With PBEsol, we obtain for MnPd intermetallic (C2/m) a net magnetic moment μ of 0.00 Bohr magnetons per atom.
Calculations on Ga2AlAs3 (gallium aluminum arsenide) (I-4m2) with RPBE yield an average volume per atom of 24.5 Å³ per atom.
Calculations on SnGe (tin germanide) (P3m1) with PET-OMat-S (machine-learned potential) yield an average volume per atom of 30.2 Å³ per atom.
With PBEsol, we obtain for Ga3AlP2As2 (Cm) a computed bandgap energy of 1.21 eV.